Calculated properties

Q: What does r²SCAN give for Dy2O2Sb (space group #139)?
A: The average DOS within approximately ±0.2 eV of the Fermi level is 0.663 states/eV per atom, the spin polarization P close to the Fermi level is -81.16 % and the maximum spin magnetic moment on a single atom is 4.799 μB.